Simulation summary

compound	case	method	remark	energy with respect to surface-adsorbed F [eV]
interstitial F in the subsurface of Si-terminated ZrSi2(021)	axes c < a < b, the most weakly bound atom of an adsorbed layer of 4.9 F atoms/nm² (3 per cell), with the others left on the surface, most stable site up to 2.58 Å deep	rev-vdW-DF2	this method missed its lab check on pure metals; metastable, as a structure with another adatom moved lies lower	2.73
subsurface F_i beneath Co/Si-terminated CoSi(100)	F coverage 5.1 atoms/nm² (4 per cell), most weakly bound atom at its most stable subsurface site within 2.15 Å of the surface, the rest staying adsorbed	rev-vdW-DF2	this method missed its lab check on pure metals	4.46